Computed values

Calculations on S on O's site next to Sn on Hf's site in monoclinic HfO2 [P21/c] (charge +1, spin 1/2, on the O site with 3 Hf at a mean 2.08 Å, about C1 symmetry, nucleus: S with 1 Sn at 2.33 Å, 2 O at 2.37 to 2.61 Å and 3 Hf at 2.48 to 2.88 Å, part of the defect and with the most spin) with DD-PBE0 on HSE06 geometries (remark: this charge is never the stable one; the isotropic part lacks core polarization) yield a ³³S Fermi contact hyperfine coupling of 26.1 MHz and an anisotropic ³³S hyperfine parameter b (A∥ = a + 2b) of 50.9 MHz.